Calculated properties

When an O atom (bonded to 3 In; 3.35 Å from the defect) at interstitial H (charge -1; as a hydroxyl; nearest metals Ga at 2.3 Å, Ga at 2.8 Å, In at 3.3 Å, In at 3.3 Å and In at 3.6 Å) in InGaZnO4 (amorphous, quench rate = 270 K/ps) is calculated with r2SCAN (remark: such values missed their lab check; a learned potential made the glass; metals trap two of the electrons, and in HSE06 such forms are almost never as stable as charge +1), the NQCC C_Q for ¹⁷O is 4.54 MHz and the EFG tensor asymmetry is 0.53.
We ran r2SCAN on a pair of substitutional manganese (replacing aluminum) and interstitial hydrogen atoms in Al (aluminum) in Fm-3m, no. 225 (separated by 1.73 Å, 3 host atoms adjacent to both, 3 Al around H, 108-site supercell) (remark: the functionals find different magnetic states) and found that its local magnetic moment on Mn is 3.17 μ_B and its local magnetic moment on H is 0.01 μ_B.
When a free-standing (001) film of 6 cation layers cut from θ (C2/m) Al2O3 (indexed on a 11.8 × 2.9 × 5.6 Å cell, 2×1 cell, with 2 × (O replaced by NH) on each face per 34 Å² cell) is calculated with r2SCAN+rVV10 (remark: the same calculation in HSE06 missed its lab check; sensitive to the arrangement of H; the k-mesh can miss a band edge), the bulk-referenced ionization potential (average of the two surfaces) is 6.88 eV.
When HNMe2 adsorbed on bare Si(100), with buckled dimers (p(2×2)) (0.85 intact molecules per nm²) is calculated with rev-vdW-DF2//r2SCAN+rVV10 (remark: the same calculation in r2SCAN+rVV10 missed its lab check), the adsorption energy, defined as E(adsorbate/surface) − E(surface) − E(free adsorbate) is -1.83 eV.